Formula & Space group & Case & Theory & Remark & Result \\
\hline
isolated neutral H–Ba atom pair & - & lowest electronic state found, relative to the separate atoms & scalar-relativistic r2SCAN & not checked against measurements & energy relative to the separated atoms at R = 1.2 Å 6.014 eV; energy relative to the separated atoms at R = 1.3 Å 3.446 eV; energy relative to the separated atoms at R = 1.4 Å 1.625 eV; energy relative to the separated atoms at R = 1.5 Å 0.315 eV; energy relative to the separated atoms at R = 1.6 Å -0.633 eV; energy relative to the separated atoms at R = 1.8 Å -1.795 eV \\
short-circuited Pt(111)/wurtzite Zn0.67Mg0.33O(0001)/Pt(111) capacitor & - & 8 cation planes thick, ordered alloy with zigzag chains of the rarer cation, fcc Pt strained to fit the film, abrupt single-domain model & RPBE on r2SCAN+rVV10 geometries & the same calculation in r2SCAN+rVV10 missed its lab check; a band edge may be pinned at the Fermi level; includes any change in the interface's bonding & ferroelectric modulation of the electron barrier height (polarisation away from minus towards the electrode) -0.56 eV \\
wurtzite AlN & P63mc & Sc on Al's site, neutral, 1e20 defects/cm³, averaged over directions & PBEsol (partly with r2SCAN force constants) + T-matrix and Boltzmann transport & the same calculation in r2SCAN missed its lab check & lattice contribution to the thermal conductivity at 200 K 290 W/m-K; lattice contribution to the thermal conductivity at 400 K 138 W/m-K; lattice contribution to the thermal conductivity at 600 K 92.0 W/m-K \\
hydrogenated amorphous silicon carbide (a-SiC:H, 42 at.% H, Si40C44H60 cell) & - & reaction Si-H + H2O → Si-OH + H2 of one molecule with one Si-H bond, at one 1.49 Å bond picked for a low product, with the attacked Si bonded to 1 H and 3 C, and the leaving H to 1 Si & r2SCAN on r2SCAN+rVV10 geometries & not checked against measurements; the glass is a bond-switching model & insertion energy of the intact molecule from the gas phase to a site beside the bond in the empty glass -0.23 eV \\
bare NiSi(010), in the setting Pnma, whose b is the shortest axis & - & surface Ni atom (bonded to 4 Si, and to Mg of the adsorbate; level with the adsorbate-free surface's top heavy atom) beside reacted MgCp2 (split into C5H5Mg (on Ni) and C5H5 (on Ni and Si)), coverage 0.89 per nm² & r2SCAN+rVV10 & the thin slab distorts; the surface is metastable, as it has a lower form; other products may be lower & shortest Ni-Si bond distance 2.20 Å; d_max(Ni–Si) 2.35 Å; length of the Ni-Mg bond to the adsorbed species 2.67 Å \\
a regular Si-Si bond with added S near the interface of SiO2 on Si(001) (model 2) & - & 1.9 Å into the Si from interface 1 & r2SCAN meta-GGA & one site in one model; the passivant doesn't stay bonded at the defect; the defect moves or rebonds away from this site; not checked against measurements & passivation reaction energy (negative if exothermic) exchanging atoms with orthorhombic S8 (Fermi level at mid-gap of Si) -0.49 eV; passivation reaction energy (negative if exothermic) from H2S, releasing H2 (Fermi level at mid-gap of Si) -0.21 eV \\
baddeleyite-type hafnium dioxide & - & O-O pair (O_i–O_i), charge +1, spin 1/2, about C1 symmetry, nucleus: O with 1 O at 1.37 Å and 3 Hf at 2.21 to 2.82 Å, part of the defect and with the most spin & PBEsol on HSE06 geometries & the sign means little, as η is near 1 & quadrupolar coupling constant χ of oxygen-17 12.2 MHz \\
interstitial H in amorphous InGaZnO4 (cooled at 270 K/ps) & - & 168-atom sample no. 3 & r2SCAN meta-GGA & a learned potential made the glass; the activation energy is too high, to judge by measurements & Em (long-range, from the deepest site), q = +1 1.58 eV \\
isolated neutral Rb–Bi atom pair & - & lowest electronic state found, classical scattering by the repulsive part of the potential, by centre-of-mass energy & scalar-relativistic CCSD(T) & not checked against measurements & σm at 100 eV 5.91 Å²; σm at 300 eV 3.67 Å²; σm at 1000 eV 2.05 Å²; σm at 3000 eV 1.12 Å² \\
4H-SiC(0001), with one H on each top Si atom & - & 0.98 nm² cell & HSE06//r2SCAN+rVV10 & on the hexagonally stacked one of this polytype's two terraces & valence band maximum of the slab's upper half relative to vacuum -6.76 eV; LUMO energy of the top half of the slab with respect to the vacuum level -3.08 eV \\
AcBbA BcCaB-stacked bilayer In2S3 (α-In2Se3 structure) with the tetrahedral sides facing each other & - & sites lettered from the bottom, anions in capitals, doped by two symmetric gates, carriers at 300 K, atoms held fixed, steps are vacuum above minus below, each extrapolated to the plane midway between the outermost atoms & rev-vdW-DF2 & the same calculation in r2SCAN+rVV10 missed its lab check & potential step at a p-type carrier density of 3×10¹³ cm⁻² 1.7 mV; potential step at a p-type carrier density of 1×10¹³ cm⁻² 3.1 mV; potential step at a p-type carrier density of 0.3×10¹³ cm⁻² 5.8 mV; potential step at charge neutrality 10.4 mV; step in electrostatic potential with 0.3×10¹³ excess electrons per cm² 8.9 mV; step in electrostatic potential with 1×10¹³ excess electrons per cm² 5.3 mV \\
Sn at an Ta site in a-Ta50N32O18 & - & mean over sites & PBEsol on r2SCAN geometries & not checked against measurements; a learned potential made the glass; some hops differ from the host atom's; sites were chosen for an easy hop of the host's atom & attractive interaction energy with a neighbouring Ta vacancy (negative if repulsive) 0.43 eV \\
reaction Mo(cyclo[CCHCHCHCHCH])(C6H6)* → Mo(C6H6)* + cyclo[CCHCHCHCHCH]* on Mo/N-terminated β-Mo2N(001) & - & - & harmonic transition-state theory on optB88-vdW//rev-vdW-DF2 & the same calculation in rev-vdW-DF2 missed its lab check on barriers; a much lower path may exist & log10(k1/s⁻¹), forward step, T = 200 °C -6.2; log10(k1/s⁻¹), forward step, T = 300 °C -2.9; log10(k1/s⁻¹), forward step, T = 400 °C -0.5; log10(k_rev/s⁻¹) at 300 °C, per site at unit coverages 2.6 \\
dissociation of gaseous AuCl(NH3) into AuCl and NH3 & - & - & r2SCAN-D4//ωB97X-D3(BJ) & not checked against measurements & 0 K bond dissociation energy 2.09 eV \\
decomposition of adsorbed CHCCH to adsorbed CHC and adsorbed CH on the Cu(111) surface & - & - & harmonic transition-state theory on RPBE//rev-vdW-DF2 & - & log10(k1/s⁻¹), forward step, T = 200 °C -5.8; log10(k1/s⁻¹), forward step, T = 300 °C -2.5; log10(k1/s⁻¹), forward step, T = 400 °C -0.1; log10(k_rev/s⁻¹) at 300 °C, per site at unit coverages 6.7 \\
PtAl & P213 & Pt on Al's site paired with one Al vacancy & r2SCAN meta-GGA & this method missed its lab check on diffusion in compounds & barrier height for migration 1.23 eV; Q (formation plus migration), stoichiometric crystal at 300 °C 4.09 eV \\
wurtzite AlN with 41.7% Sc on the cation sublattice & - & (0001) film at +2% biaxial strain, one quasi-random Al28Sc20N48 cell & DFT-LDA & the same calculation in r2SCAN+rVV10 missed its lab check; functionals disagree widely & squared thickness-mode coupling factor k_t² 59.0 % \\
amorphous multicomponent oxide with In, Ga and Zn cations in a mole ratio of 10:1:1 & - & In atom (with a share of the trapped electrons; neighbours O at 2.03, 2.15, 2.16 and 2.29 Å; nearest metal In at 3.01 Å; 1.93 Å from the defect) at an O vacancy (charge 0; the missing O was bonded to 4 In; nearest metals In at 1.9 Å, In at 2.1 Å, In at 2.3 Å, In at 2.3 Å and In at 3.4 Å) & r2SCAN meta-GGA & not checked against measurements; a learned potential made the glass; with the core hole its sign may differ & initial-state ΔBE(In 1s) vs. the In mean in the defect-free film 0.20 eV; defect-induced initial-state shift in the In 1s binding energy of the same atom 0.24 eV \\
gas-phase dissociation RuCpEt⁻ → RuEt + Cp⁻ & - & - & ωB97M-V//ωB97X-D3(BJ) & not checked against measurements; a species has a lower, rearranged form & ΔE_diss(0 K) 2.86 eV \\
wurtzite GaN with 33.3% Y on the cation sublattice & - & (0001) film at -2% biaxial strain, one quasi-random Ga32Y16N48 cell, lowest unconstrained path found for polarization reversal in 48 formula units & r2SCAN+rVV10 & not checked against measurements & polarization reversal barrier 54.0 meV per formula unit \\
gaseous WClBr2 & - & name: dibromochlorotungsten & ωB97M-V//ωB97X-D3(BJ) & not checked against measurements; a ground state's spin is unsure & adiabatic ionization energy 8.15 eV \\
CaF2 (calcium difluoride) & Fm-3m & Mo atom occupying a Ca lattice site (Mo_Ca) & r2SCAN meta-GGA & this charge state isn't settled & d_min(Mo–F), q = +1 2.11 Å; molybdenum displacement from the lattice site in the +1 charge state 0.00 Å; d_min(Mo–F), q = 0 2.18 Å; molybdenum displacement from the lattice site in the 0 charge state 0.00 Å; d_min(Mo–F), q = -1 2.11 Å; molybdenum displacement from the lattice site in the -1 charge state 1.01 Å \\
gaseous SiMe3(NEtMe) & - & name: (ethylmethylamino)trimethylsilane & ωB97M-V//ωB97X-D3(BJ) & not checked against measurements & vertical ionization energy 7.90 eV; adiabatic ionization energy 7.44 eV \\
bare Cu(111) surface against an AlN(0001) surface with mixed NH2/NH3 termination, three NH2 for every NH3 on the top Al atoms & - & initial uptake of trichloro(cyclopentadienyl)hafnium with no inhibitor, precursor at 10 Pa & transition-state theory on optB88-vdW//r2SCAN+rVV10 (no better than guessing on published processes) & r2SCAN+rVV10 missed its lab check on sticking probabilities; first steps on ideal surfaces, not a film's selectivity; the limits are for a further step that takes 1 s or no time; this approach missed its lab check on selectivity & lower bound on log10(r_uptake on Cu(111) / r_uptake on AlN) at 150 °C 3.4; lower bound on log10(r_uptake on Cu(111) / r_uptake on AlN) at 250 °C 0.7; lower bound on log10(r_uptake on Cu(111) / r_uptake on AlN) at 350 °C -1.1; maximum log10 ratio of uptake rates, Cu(111) over AlN, at 150 °C (upper bound) 12.3; maximum log10 ratio of uptake rates, Cu(111) over AlN, at 250 °C (upper bound) 11.0; maximum log10 ratio of uptake rates, Cu(111) over AlN, at 350 °C (upper bound) 9.8 \\
Si-O bond breaking by HF2⁻(aq) in a cluster model of hydrogen silsesquioxane (SiH2(OSiH3)-OSiH3) & - & 3 further explicit waters, etchant at 1 mol/L, associative path & ωB97M-V/C-PCM//B3LYP-D4 & this method missed its lab check; the change with temperature is unreliable & log10 of the per-bond transition state theory rate in s⁻¹ at 80 °C in 1 M etchant 4.4 \\
bare Mo(110) & - & triethylaluminium adsorbed on a full inhibitor layer of butanethiol (bound by BuSH → C4H9S* + ½ H2; 5.9 per nm²), less one molecule per cell,, 1.54 nm² cell, gas at 10 Pa & transition-state theory on r2SCAN+rVV10 & not checked against measurements; with estimated vibrations & base-10 logarithm of the equilibrium fractional coverage of the intact adsorbate at 250 °C, without reactions -9.2 \\
Hf0.25Zr0.75O2:Ge (Pca2₁, Ge on 6.25% of cation sites) & - & stress-free, one quasi-random Zr23Hf7Ge2O64 cell, uniform polarization reversal with oxygen crossing the cation planes, through Pbcm & DFT-LDA & not checked against measurements & polarization reversal barrier 142.2 meV per formula unit; energy of the polarization-reversed state with respect to the starting state, for a fixed dopant arrangement 0.4 meV per formula unit; half the switched polarization along c 75.3 μC/cm² \\
interstitial H near the interface of pseudomorphic Si0.5Ge0.5 on Si(001) & - & 1.4 Å into the Si0.5Ge0.5 from interface 1, bonded to 1 Ge + 1 Si at charge +1, bonded to 1 Si at charge -1 & HSE06 hybrid DFT & one site in one model; one charge is only metastable; this method missed its lab check & Et − Ev (0/-1), Si0.5Ge0.5 -0.06 eV; depth of the (0/-1) level below the Si0.5Ge0.5 conduction band minimum 0.79 eV; Fermi energy relative to the Si VBM at which charge states 0 and -1 are equally stable 0.45 eV; depth of the (0/-1) transition level below the Si conduction band edge 0.67 eV \\
Cu_2/F-TiN(111) (full F layer on the next N sites) & - & lowest flat-lying form & r2SCAN+rVV10 & an idealized termination & minimum Cu–Cu distance within the cluster 2.18 Å; nearest-neighbor distance to a surface F atom 2.74 Å; Σq_Bader over the cluster atoms 0.11 e; net Hirshfeld spin moment of the cluster 0.0 μ_B; energy to detach the cluster from the support with its shape held frozen (positive if bound) 0.31 eV \\
amorphous In-Zn-O with In:Zn = 1:3 & - & O atom (neighbours In at 2.11 Å (which has 5 O), In at 2.16 Å (6 O), In at 2.23 Å (6 O), Zn at 2.26 Å (4 O), Zn at 2.34 Å (5 O); 2.33 Å from the defect) at interstitial H (charge -1; as H on metal; nearest metals Zn at 1.7 Å, Zn at 1.7 Å, In at 2.6 Å, Zn at 2.8 Å and Zn at 3.0 Å) & HSE06 ΔSCF on r2SCAN geometries & not checked against measurements; a learned potential made the glass; usually not the lowest form at this charge; includes a lasting rearrangement of the glass; without the cell's charged background, about 0.2 eV higher per unit of positive charge & O 1s BE shift vs. mean O BE of the defect-free film -0.47 eV \\
the gas-phase dissociation BH2Br⁻ → BHBr + H⁻ & - & - & ωB97M-V//ωB97X-D3(BJ) & not checked against measurements & ΔE_diss(0 K) 3.94 eV \\
a-Si3N4 with an areal density of 4.3 per nm² for NH2 and 4.3 per nm² for NH & - & reaction imidazole → N2C3H3* + H* (by N-H scission, opening one of the surface's Si-N bonds), 1.16 nm² cell, gas at 10 Pa & transition-state theory on r2SCAN+rVV10 & this method missed its lab check on sticking probabilities; its edge-sharing tetrahedra may be unusually reactive; one patch of a glass that a learned potential made; the product can fall back, so it assumes a further step that takes 1 s; the slab has a lower form & log10 of the net turnover frequency in s⁻¹ at 150 °C, neglecting competing reactions -4.5; log10 of the net turnover frequency in s⁻¹ at 250 °C, neglecting competing reactions -6.1; log10 of the net turnover frequency in s⁻¹ at 350 °C, neglecting competing reactions -7.2; log10 of the net turnover frequency in s⁻¹ at 450 °C, neglecting competing reactions -8.0 \\